EI fragmentation pathway MoH + e⁻ → Mo⁺ + H + 2e⁻ (gas phase) / r2SCAN-D4//ωB97X-D3(BJ) (remark: not checked against measurements) / E_th (thermochemical, 0 K): 9.78 eV
gas-phase dissociative ionization e⁻ + SiCpMe2 → SiMe2⁺ + Cp + 2 e⁻ / PBE0-D3(BJ)//ωB97X-D3(BJ) (remark: not checked against measurements) / E_th (thermochemical, 0 K): 9.72 eV
gas-phase ion-pair formation e⁻ + HfCl3(OSiMe3) → HfCl3⁻ + OSiMe3⁺ (rearranged) + e⁻ / r2SCAN-D4//ωB97X-D3(BJ) (remark: not checked against measurements) / E_th (thermochemical, 0 K): 11.06 eV
the gas-phase dissociative electron attachment e⁻ + Mg(NMe2)2 → Mg(NMe2) + NMe2⁻ / r2SCAN-D4//ωB97X-D3(BJ) (remark: not checked against measurements) / E_th (thermochemical, 0 K): 2.14 eV
the gas-phase ion-pair formation e⁻ + RuMeF2 → RuF2⁻ + CH3⁺ + e⁻ / ωB97M-V//ωB97X-D3(BJ) (remark: not checked against measurements) / E_th (thermochemical, 0 K): 9.70 eV
gas-phase dissociative electron attachment e⁻ + AlMe(OH) → Al(OH) + CH3⁻ / r2SCAN-D4//ωB97X-D3(BJ) (remark: not checked against measurements) / E_th (thermochemical, 0 K): 1.66 eV
gas-phase ion-pair formation e⁻ + C2H3F → CH2=CF⁺ + H⁻ + e⁻, parent molecule: fluoroethylene / PBE0-D3(BJ)//ωB97X-D3(BJ) (remark: not checked against measurements) / E_th (thermochemical, 0 K): 12.86 eV
the gas-phase ion-pair formation e⁻ + PH2Br → PHBr⁺ + H⁻ + e⁻ / r2SCAN-D4//ωB97X-D3(BJ) (remark: not checked against measurements) / E_th (thermochemical, 0 K): 11.52 eV
the gas-phase dissociative electron attachment e⁻ + TiHCl2 → TiCl2 + H⁻ / ωB97M-V//ωB97X-D3(BJ) (remark: not checked against measurements) / E_th (thermochemical, 0 K): 1.65 eV
gas-phase dissociative electron attachment e⁻ + InCl2(OMe) → InCl(OMe) + Cl⁻ / ωB97M-V//ωB97X-D3(BJ) (remark: not checked against measurements) / E_th (thermochemical, 0 K): 0.15 eV
gas-phase dissociative electron attachment e⁻ + GeF(dmamp) → Ge(dmamp) + F⁻, dmamp: 1-dimethylamino-2-methyl-2-propoxo / ωB97M-V//ωB97X-D3(BJ) (remark: not checked against measurements) / E_th (thermochemical, 0 K): 2.44 eV
the gas-phase dissociative ionization e⁻ + InPhCl2 → InPhCl⁺ + Cl + 2 e⁻ / PBE0-D3(BJ)//ωB97X-D3(BJ) (remark: not checked against measurements) / E_th (thermochemical, 0 K): 10.66 eV